Pb1 S1 Sr1 Te1 (R3m, No. 160) by r2SCAN => theoretical E_gap 2.07 eV
lead yttrium niobium oxide Pb2YNbO6 (C2/m, No. 12), on the lattice of Pb2LaNbO6 by HSE06 => theoretical E_gap 3.66 eV
ScCu2Al3 (P6/mmm), on the lattice of YCu2Al3 by r2SCAN => theoretical E_gap 0.00 eV
Ba2SrIn3Si3H3 (R3) by HSE06 => theoretical E_gap 0.97 eV
Cr2O3 (chromia) (Immm, No. 71), spins parallel by PBEsol => theoretical E_gap 0.00 eV [experimental value: Cr2O3 (R-3c): band gap = 3.3 eV (crystalline)]
F5 O2 Pd1 (P1, No. 1), at 1.5 GPa by rMS-RPBEl => theoretical E_gap 0.00 eV
Mg4 Ni1 Pd2 Rh1 Sb4 (I222, No. 23) by PBEsol => theoretical E_gap 0.00 eV
Pb2 S3 Se1 (Pma2, No. 28) by revPBE0 => theoretical E_gap 1.10 eV
spinel zinc gallate, +1.5% biaxial strain in the (001) plane by HSE06 => theoretical E_gap 4.23 eV
wurtzite AlN (P63mc), +1.12% shear strain between [11-20] and [1-100] by HISS => theoretical E_gap 6.77 eV [experimental value: unstrained AlN (adamantine, P63mc): band gap = 6.2 eV (300 K)]
Sr2CdZnO2Se2 (P3m1), on the lattice of Sr2CdZnO2S2 by HSE06 => theoretical E_gap 2.79 eV
Ge1 Mo1 Si2 Ti4 (Imm2, No. 44), +2.4% biaxial strain in the (001) plane by AM05 => theoretical E_gap 0.00 eV
SrFeHgGa2 intermetallic (P4/mmm, No. 123) by PBEsol (remark: not the ground state; doubtful) => theoretical E_gap 0.00 eV
Al1 Ba3 Ge1 Sn2 (Imm2, No. 44) by HISS+SOC => theoretical E_gap 0.00 eV
BaFeCoP2 (F222) by r2SCAN+rVV10 => theoretical E_gap 0.00 eV
V2Ni3Pd3 intermetallic (Fmmm, No. 69), on the lattice of V2Pd3Au3 by optB88-vdW => theoretical E_gap 0.00 eV
Al1 As2 Ga2 P1 (Imm2, No. 44), -1% biaxial strain in the (010) plane by PBEsol => theoretical E_gap 1.13 eV
titanium aluminum nitride Ti4AlN3 (P63/mmc, No. 194), +3% biaxial strain in the (10-10) plane by HSE12s => theoretical E_gap 0.00 eV [experimental value: unstrained Ti4AlN3 (P63/mmc): band gap = 0 eV (a metal, no gap)]
Sr4AuCu3 intermetallic (Pmm2, No. 25) by BEEF-vdW => theoretical E_gap 0.00 eV
S4 Se2 Sn2 W1 (P3m1, No. 156) by HSE06+D3(BJ) (remark: doubtful: the gap is so narrow that the bands may be crossed or inverted) => theoretical E_gap 0.12 eV
Ti4Pd2Si3Ge (Amm2) by HSE06 => theoretical E_gap 0.00 eV
barium lanthanum indium oxide Ba3La3InO9 (R3, No. 146) by HSE12 => theoretical E_gap 4.60 eV
zinc-blende ZnS by HSE06 => theoretical E_gap 3.28 eV [experimental value: band gap = 3.6 eV (β, 0 K)]
silver sodium indium selenide AgNaIn2Se4 (I-42m, No. 121) by GW (G0W0@r2SCAN) => theoretical E_gap 1.51 eV
C4H6Cl10Ge4 (P-1, No. 2) by HSE06+D3 => theoretical E_gap 5.35 eV
Hg2 S4 Te1 Zn3 (Imm2, No. 44), -1.6% biaxial strain in the (001) plane by HSE06 => theoretical E_gap 0.50 eV
Ti3N2O (C2/m), on the lattice of Ti3C2O by LDA => theoretical E_gap 0.00 eV
HfFe5 (F-43m), +2% biaxial strain in the (001) plane, other dimensions held by HSE06 => theoretical E_gap 0.00 eV
Al5 As5 Ga1 Sb1 (Pmm2, No. 25) by PBEsol => theoretical E_gap 0.94 eV
copper gallium aluminum selenide Cu2GaAlSe4 (Aem2, No. 39), +2.4% biaxial strain in the (001) plane by HSE06 => theoretical E_gap 0.83 eV [experimental value: unstrained CuAl0.5Ga0.5Se2 (alloy): band gap = 2.21 eV (single crystal, 10 K, from A exciton series, wavelength-modulated reflectivity)]
RbAgCdS2 (P2/c) by r2SCANh => theoretical E_gap 2.82 eV
La2Pt4Al3Si (P-4m2) by HSE06 => theoretical E_gap 0.00 eV